First-principles data

| compound | symmetry | system | functional | remark | result |
|---|---|---|---|---|---|
| BiSb3S2Te4 | R3m | +2.4% biaxial strain in the (001) plane | PET-OMat-S+D3(BJ) (machine-learned potential) | - | E_strained − E_unstrained 7.028 meV/atom; average in-plane stress (tensile positive) 1.595 GPa |
| W₃MoGe₃Si₅ | Cm | +0.8% uniaxial strain along [001] | CHGNet 0.3.0 (machine-learned potential) | - | E_strained − E_unstrained 0.310 meV/atom; stress along the uniaxial loading direction (positive for tension) 0.728 GPa |
| TiSnSe₄ | P3m1 | +2% biaxial strain in the (0001) plane | PET-MAD-S 1.6+D3(BJ) (machine-learned potential) | - | E_strained − E_unstrained 8.155 meV/atom; average in-plane stress (tensile positive) 2.553 GPa |
| Ga2AlP3 | Imm2 | +2.25% shear strain between [001] and [100] | DFT-PBEsol | doubtful: it includes the strain energy of another functional's geometry | E_strained − E_unstrained 2.001 meV/atom |
| ordered Ga₁.₅Al₀.₅O₃ | Cm | -1.5% uniaxial strain along [001] | CHGNet 0.3.0 (machine-learned potential) | - | E_strained − E_unstrained 1.239 meV/atom; stress along the uniaxial loading direction (positive for tension) -2.607 GPa |
| CoNiSi₄ | R3̄m | -1% biaxial strain in the (0001) plane | GFN1-xTB (tight binding) | - | E_strained − E_unstrained 1.576 meV/atom; average in-plane stress (tensile positive) -1.931 GPa |
| PtNi₄Zn₅ | C2/m | +3% uniaxial strain along [100] | PET-OMat-S (machine-learned potential) | - | E_strained − E_unstrained 3.720 meV/atom; stress along the uniaxial loading direction (positive for tension) 3.127 GPa |
| Fe₇Co | C2/m | +3% uniaxial strain along [001] | MACE-MPA-0 (machine-learned potential) | - | E_strained − E_unstrained 10.07 meV/atom; stress along the uniaxial loading direction (positive for tension) 8.899 GPa |